Crystal; Symmetry; Functional; Result
NpP2BrO8; P-1; DFT-r2SCAN; "electron effective mass along a direction 9° from [100] 1.7 m₀; electron effective mass at 12° from the normal to the ac plane 5.1 m₀"
BeSrRbBr5; C2/c; r2SCAN+rVV10; "effective mass of electrons along the crystallographic b axis 0.37 m₀; effective mass of electrons normal to the (100) plane 0.39 m₀; electron effective mass along [001] 0.44 m₀"
HfPbSi2O7; C2; DFT-r2SCAN; "me* at 24° from c 0.65 m₀; effective mass of electrons along the crystallographic b axis 1.3 m₀; effective mass mn* for electrons 3° away from [101] 3.0 m₀"
CuCaF5; C2/c; DFT-r2SCAN; electron effective mass along [001] 1.6 m₀
AgNpBr6; C2/m; r2SCAN+rVV10; "effective mass mn* for electrons 2° away from [101] 3.8 m₀; effective mass of electrons along the crystallographic b axis 4.2 m₀; effective mass mn* for electrons 2° away from [10−1] 27 m₀"
Ba2CuTeO6; C2/m; DFT-r2SCAN; "effective mass of electrons along the crystallographic b axis 4.1 m₀; me* at 2° from c 6.3 m₀"
MoLaN3; Ama2; DFT-r2SCAN; "electron mass parallel to the a-axis 0.31 m₀; electron effective mass along [001] 0.63 m₀; effective mass of electrons along the crystallographic b axis 0.93 m₀"
PaLaN2Se; I4mm; DFT-r2SCAN; "effective mass of conduction electrons within the a–b plane 2.7 m₀; electron effective mass along [001] 0.92 m₀"
Rb2CsSbSe4; I-4; r2SCAN+rVV10; "effective mass of conduction electrons within the a–b plane 1.1 m₀; electron effective mass along [001] 1.2 m₀"
beta-TiCl3; -; r2SCAN+U+rVV10; "effective mass of conduction electrons within the a–b plane 18 m₀; electron effective mass along [001] 4.4 m₀"
nickelaustinite CaNiAsO5H; -; r2SCAN+U; "electron effective mass along [001] 0.48 m₀; electron mass parallel to the a-axis 0.48 m₀; effective mass of electrons along the crystallographic b axis 0.54 m₀"
MnNa2Br2Cl2; Cmmm; r2SCAN+U+rVV10; electron effective mass along [001] 0.70 m₀
NpPaTl2O6; I4/mmm; DFT-r2SCAN; effective mass of conduction electrons within the a–b plane 12 m₀
PuMgCsSe3; Cmcm; r2SCAN+rVV10; electron effective mass along [001] 5.4 m₀
K2MnCl4·2H2O; I-42m; r2SCAN+U; "effective mass of conduction electrons within the a–b plane 0.41 m₀; electron effective mass along [001] 0.43 m₀"
BiBaSbO6; P-31c; DFT-r2SCAN; "effective mass of conduction electrons within the a–b plane 0.48 m₀; electron effective mass along [001] 0.86 m₀"
TcAcCaN4; P2_1/m; DFT-r2SCAN; "effective mass of electrons along the crystallographic b axis 0.83 m₀; electron effective mass along [001] 1.4 m₀; effective mass of electrons normal to the (100) plane 3.0 m₀"
Na3U2VSe6; C2/m; DFT-r2SCAN; "effective mass of electrons along the crystallographic b axis 4.4 m₀; electron effective mass at 8° from the normal to the bc plane 9.2 m₀; me* at 8° from c 39 m₀"
TiCu2S3; Cmc2_1; DFT-r2SCAN; "electron effective mass along [001] 0.90 m₀; electron mass parallel to the a-axis 1.2 m₀; effective mass of electrons along the crystallographic b axis 1.3 m₀"
ScF3; P6/mmm; DFT-r2SCAN; "effective mass of conduction electrons within the a–b plane 4.2 m₀; electron effective mass along [001] 1.2 m₀"
Bi2LaBaS6; P2_1/c; r2SCAN+rVV10; "electron mass parallel to the a-axis 0.21 m₀; out-of-plane (⊥ ab) electron effective mass m* 5.3 m₀; effective mass of electrons along the crystallographic b axis 8.1 m₀"
K2SrGeCl6; R3; r2SCAN+rVV10; "effective mass of conduction electrons within the a–b plane 1.7 m₀; electron effective mass along [001] 1.4 m₀"
ErPm2Li3Se6; C2/m; DFT-r2SCAN; "effective mass of electrons along the crystallographic b axis 0.42 m₀; electron mass parallel to the a-axis 0.42 m₀; out-of-plane (⊥ ab) electron effective mass m* 0.53 m₀"
PdCuO3; P-1; DFT-r2SCAN; "electron effective mass along a direction 22° from [100] 2.1 m₀; me* at 21° from c 2.9 m₀; electron effective mass at 3° from the normal to the ac plane 10 m₀"